1. bare Ru(0001) surface versus an amorphous Si$_{3}$N$_{4}$ surface with 4.3 NH$_{2}$ per nm² and 4.3 NH per nm², initial uptake of tricarbonyl(trimethylenemethane)ruthenium after the inhibitor bis(dimethylamino)dimethylsilane (100 Pa; a full layer wherever it stays), under 10 Pa of precursor: transition-state theory on r2SCAN+rVV10 (no better than guessing on published processes) (remark: this method missed its lab check on sticking probabilities; first steps on ideal surfaces, not a film's selectivity; one patch of a glass that a learned potential made; the limits are for a further step that takes 1 s or no time; the slab has a lower form; this approach missed its lab check on selectivity; uptake on Ru(0001) may be too high) lower bound on log10(r$_{uptake}$ on Ru(0001) / r$_{uptake}$ on Si$_{3}$N$_{4}$) at 150 °C 1.3, lower bound on log10(r$_{uptake}$ on Ru(0001) / r$_{uptake}$ on Si$_{3}$N$_{4}$) at 250 °C 0.9, lower bound on log10(r$_{uptake}$ on Ru(0001) / r$_{uptake}$ on Si$_{3}$N$_{4}$) at 350 °C 0.7, upper limit of log10 of the uptake rate on Ru(0001) over that on Si$_{3}$N$_{4}$ at 150 °C 5.4, upper limit of log10 of the uptake rate on Ru(0001) over that on Si$_{3}$N$_{4}$ at 250 °C 6.0, upper limit of log10 of the uptake rate on Ru(0001) over that on Si$_{3}$N$_{4}$ at 350 °C 4.8